DFT results

* a-InZnO (In:Zn = 1:3), Zn atom (bonded to 4 O; 3.49 Å from the defect) at an O vacancy with one H 3.5 Å away (charge -1; as H on metal; the missing O was bonded to 1 In and 3 Zn; the metals nearest to the vacant site are Zn at 1.5 Å, Zn at 2.0 Å, Zn at 2.1 Å, In at 2.1 Å and In at 3.5 Å): HSE06 on r²SCAN geometries (remark: such values missed their lab check; a learned potential made the glass; it may ionize in a larger cell; metals trap two of the electrons, and in HSE06 such forms are almost never as stable as charge +1) quadrupole coupling C_Q of ⁶⁷Zn 20.9 MHz
* a-InZnO (In:Zn = 1:5), Zn atom (bonded to 4 O; 2.58 Å from the defect) at interstitial H (charge +1; as a hydroxyl; nearest metals Zn at 2.3 Å, Zn at 2.4 Å, Zn at 2.6 Å, Zn at 2.7 Å and Zn at 2.8 Å): r²SCAN (remark: such values missed their lab check; a learned potential made the glass; includes a lasting rearrangement of the glass) quadrupole coupling C_Q of ⁶⁷Zn 18.4 MHz, field-gradient asymmetry η 0.67
* a-GaZnO (Ga:Zn = 2:1), Zn atom (with a share of the trapped electrons; neighbours O at 2.00, 2.01 and 2.08 Å; nearest metal Zn at 2.39 Å; 2.55 Å from the defect) at interstitial H (charge -1; as a hydroxyl; nearest metals Ga at 2.4 Å, Zn at 2.5 Å, Zn at 3.1 Å, Ga at 3.1 Å and Zn at 3.2 Å): HSE06 on r²SCAN geometries (remark: such values missed their lab check; a learned potential made the glass; it may ionize in a larger cell; metals trap two of the electrons) quadrupole coupling C_Q of ⁶⁷Zn -18.7 MHz, field-gradient asymmetry η 0.53
* amorphous Ga-Zn oxide (Ga:Zn = 1:1), Zn atom (bonded to 4 O; 3.59 Å from the defect) at an O vacancy holding one H (charge +1; as H on metal; the missing O was bonded to 2 Ga and 1 Zn; nearest metals Ga at 1.8 Å, Zn at 2.0 Å, Ga at 3.1 Å, Ga at 3.5 Å and Zn at 3.6 Å): HSE06 on r²SCAN geometries (remark: such values missed their lab check; a learned potential made the glass) quadrupole coupling C_Q of ⁶⁷Zn 22.8 MHz
* a-GaZnO (Ga:Zn = 1:2), Zn atom (bonded to 4 O at 1.92 to 2.00 Å), quenched, defect-free, sample ID 7: r²SCAN with semicore states (remark: such values missed their lab check; a learned potential made the glass) quadrupole coupling C_Q of ⁶⁷Zn 28.7 MHz
* a-InZnO (In:Zn = 1:2), Zn atom (bonded to 5 O; 3.80 Å from the defect) at an O vacancy (charge +2; the missing O was bonded to 2 In and 2 Zn; nearest metals In at 2.2 Å, Zn at 2.2 Å, In at 2.3 Å, Zn at 2.8 Å and Zn at 3.4 Å): LAK on r²SCAN geometries (remark: such values missed their lab check; a learned potential made the glass) quadrupole coupling C_Q of ⁶⁷Zn 26.4 MHz
* amorphous InGaZnO$_4$ (a-InGaZnO$_4$), Zn atom (bonded to 4 O; 3.77 Å from the defect) at an O vacancy (charge +2; the missing O was bonded to 3 In; nearest metals In at 2.1 Å, In at 2.2 Å, In at 2.4 Å, Ga at 3.2 Å and In at 3.3 Å): r²SCAN (remark: such values missed their lab check; a learned potential made the glass) quadrupole coupling C_Q of ⁶⁷Zn -26.5 MHz, field-gradient asymmetry η 0.39
* a-GaZnO (Ga:Zn = 1:5), Zn atom (bonded to 5 O at 1.85 to 2.32 Å), quenched, defect-free, sample ID 3: LAK on r²SCAN geometries (remark: such values missed their lab check; a learned potential made the glass) quadrupole coupling C_Q of ⁶⁷Zn -32.8 MHz